Calculated properties

| crystal | space group | method | mean bond length at the Pt site for 4-fold coordination [angstrom] |
|---|---|---|---|
| PtSe2O5 | C2/c | rVV10 | 2.056 |